Calculated properties

Within r2SCAN ΔSCF, the (O_i–Sn_Hf) defect complex in monoclinic hafnium oxide (P2_1/c) (charge -2, atom: Hf with 8 O at 2.05 to 2.37 Å, 2.1 Å from the defect) (remark: such values missed their lab check, which had only other elements; the frozen core may make Hf's shifts 10 to 20% too large) is found to have a core-level Hf 4f binding-energy shift (relative to the perfect crystal) of -0.64 eV, an initial-state part of the Hf 4f shift (relative to the perfect crystal) of -0.57 eV and a final-state (screening) part of the Hf 4f shift (relative to the perfect crystal) of -0.07 eV.
A Hf atom (bonded to 6 O at 1.90 to 2.64 Å; 2.5 Å from the defect's centre; 0.8 Å into the monoclinic HfO2 from the interface) at an O vacancy (charge +1; spin moment 1 μB; 2.6 Å into the monoclinic HfO2 from the interface) in a stack of monoclinic HfO2(001) slab supported on non-crystalline SiO2 was studied in r2SCAN ΔSCF on HSE06 geometries (remark: atoms' shifts narrowly missed their lab check; one small model of the interface; the mean of any spin-split line; includes a move of the unpaired electrons, which photoemission may not show; the frozen core made Hf's shifts 21% too large in test molecules), where its core-level Hf 4f binding-energy shift (relative to the same atom without the defect) equals 0.06 eV.
V_Zr in HZO (HfZrO4) (Pc) (polar orthorhombic phase, Hf and Zr in alternate (001) planes, charge -4, atom: Hf with 7 O at 1.98 to 2.29 Å, 3.4 Å from the defect) was studied in PBEsol ΔSCF on r2SCAN geometries (remark: such values missed their lab check, which had only other elements; the frozen core may make Hf's shifts 10 to 20% too large), where its core-level Hf 4f binding-energy shift (relative to the perfect crystal) equals -0.82 eV.
Within r2SCAN ΔSCF on HSE06 geometries, a Hf atom (bonded to 5 O at 2.01 to 2.26 Å; 2.0 Å from the defect's centre; 2.1 Å into the amorphous HfO2 from the interface) at an O vacancy (charge +1; spin moment 1 μB; 3.1 Å into the amorphous HfO2 from the interface) in a stack of amorphous Al2O3 with an amorphous HfO2 overlayer (remark: atoms' shifts narrowly missed their lab check; one small model of the interface; the mean of any spin-split line; the frozen core made Hf's shifts 21% too large in test molecules) is found to have a core-level Hf 4f binding-energy shift (relative to the mean line inside the amorphous HfO2 without the defect) of 0.15 eV.
A Hf atom (bonded to 6 O at 2.06 to 2.33 Å and 1 N at 2.44 Å; 3.4 Å from the defect's centre; 3.4 Å into the amorphous HfO2 from the electrode's outer plane) at C on O's site (in the electrode's outer plane) in a stack of TiN(001)/a-HfO2/TiN(001) stack with 5.2 extra O atoms per nm² was studied in PBEsol ΔSCF on r2SCAN geometries (remark: atoms' shifts narrowly missed their lab check; one small model of the interface; the stack has a lower, rebuilt form; includes a wider rearrangement of the stack; atoms move off their sites; the frozen core made Hf's shifts 21% too large in test molecules), where its core-level Hf 4f binding-energy shift (relative to the same atom without the defect) equals -0.08 eV, its initial-state part of the Hf 4f shift (relative to the same atom without the defect) equals -0.02 eV and its final-state (screening) part of the Hf 4f shift (relative to the same atom without the defect) equals -0.06 eV.